DFT results

F_O defect in a-Ga-Zn-O (Ga/Zn = 1/2), O site with d(O–Ga) = 1.85 Å and d(O–Zn) = 2.01, 2.01, 2.10 Å in the defect-free cell, εF at CBM, μ = ½E(F2) and ½E(O2) | DD-PBE0 (remark: a learned potential made the glass; not checked against measurements; one site in one model; may include the glass's own relaxation) | defect formation energy, q = +1: 0.45 eV | defect formation energy, q = -1: -0.57 eV
interstitial H near the interface of SiO2 on the polar faces of GaN, 4.8 Å into the GaN from interface 2, the N face, (000-1), of GaN against SiO2, bonded to 1 N at charge +1, bonded to 3 Ga at charge -1, Fermi level at the VBM of GaN, against H2 molecules | DFT (r2SCAN) (remark: one site in one model; not checked against measurements) | formation energy (q = +1): -0.10 eV | formation energy (q = 0): 2.90 eV | formation energy (q = -1): 4.35 eV